When interstitial H in ScTaN2 (P63/mmc) is calculated with r²SCAN, the binding energy of one added H atom is -1.53 eV, the volume that one added H atom takes up is 2.8 Å³ and the change of the cell's net moment with one H atom added is 0.00 μB.